Simulation summary

According to MACE-MPA-0 (machine-learned potential), TiTaFeNi (F-43m) has a ΔEf of -0.22 eV/atom.
According to rev-vdW-DF2, UPt2In (I4/mmm) has a net spin moment of 0.00 Bohr magnetons per atom.
According to BEEF-vdW, orthorhombic PtNiSi2 (Pmn21, orthorhombic) has a ΔEf of -0.51 eV/atom.
At the HSE06 level, tetragonal Sc5PSe4 (I4/m, tetragonal) (at 2 GPa) shows a computed band gap Eg of 0.00 eV.
According to MS-PBEl, orthorhombic Pd2Ru3Ta3 (Pmmm, orthorhombic) (-2.25% biaxial strain in the (100) plane, other dimensions held) has a density of states within about 0.2 eV of the Fermi energy of 0.676 states/eV per atom.
At the HSE06 level, Rb2CrCl2Br2 (I4/mmm) (spins alternating (110) planes) shows a net spin moment of 0.00 Bohr magnetons per atom.
At the HSE06 level, tetragonal MoZr3CN3 (P4/mmm, tetragonal) shows a compression modulus of 283 GPa.
According to SevenNet-l3i5 (machine-learned potential), monoclinic Sn2Cu3Pd4 (C2/m, monoclinic) (-1% biaxial strain in the (100) plane) has a strain-induced change in total energy of 1.574 meV per atom and a ⟨σ∥⟩ (tension positive) of -1.631 GPa.